First-principles data

crystal  case  theory  remark  area-normalised count of contacts from film magnesium to electrode tungsten [per nm²]  d_min(Mg_film–W_electrode) [angstrom]  mean interfacial bond length between film Mg and electrode W [angstrom]  area-normalised count of contacts from film zinc to electrode tungsten [per nm²]  d_min(Zn_film–W_electrode) [angstrom]  mean interfacial bond length between film Zn and electrode W [angstrom]
a shorted capacitor of wurtzite Zn0.67Mg0.33O (0001) between N-ended WN(0001) electrodes  8 cation planes thick, ordered alloy with zigzag chains of the rarer cation, NiAs-type WN strained to fit the film, abrupt single-domain model, at the interface that the polarization points toward  r²SCAN+rVV10  not checked against measurements; an electrode reconstructed  3.7  3.15  3.15  3.7  3.32  3.32